Compound; Theory; Remark; Result
MgCl2 on GeI2; r2SCAN+rVV10 with HSE06 band edges; this method failed a lab check: barrier for holes; valence band lineup (GeI2 measured from MgCl2) 2.99 eV
1L α-In2Se3 (tetrahedral In down) supported on Pb(110); r2SCAN+rVV10 with HSE06 band edges; this method failed a lab check: a barrier's change between two contacts, against spectra; "n-SBH 0.170 eV; p-SBH 1.37 eV"
I4/mmm Sr3Ti2O7(001) on F-43m GaAs(110), fit 2; r2SCAN+rVV10 with HSE06 band edges; -; "valence band lineup (Sr3Ti2O7 measured from GaAs) -2.59 eV; conduction band lineup (Sr3Ti2O7 measured from GaAs) -0.439 eV"
I4/mcm TlInSe2(100)/I41/a SrMoO4(101); r2SCAN+rVV10 with HSE06 band edges; -; "valence band lineup (TlInSe2 measured from SrMoO4) 1.98 eV; conduction band lineup (TlInSe2 measured from SrMoO4) -2.25 eV"